DFT results

At the DD-RSH-CAM level, Br on Ge's site in diamond-cubic Ge (space group Fd-3m) (remark: an unsure finite-size correction; a charge may not be stable; this method missed its lab check on levels) shows a no-phonon line energy for hole trapping by the defect in charge state 0 of 0.38 eV, a lattice relaxation energy for hole capture by the 0 charge state of 0.25 eV, an average phonon energy ⟨ħω⟩ for hole trapping at a defect of charge 0 of 16 meV and a classical barrier for nonradiative hole capture in charge state 0 of 0.02 eV.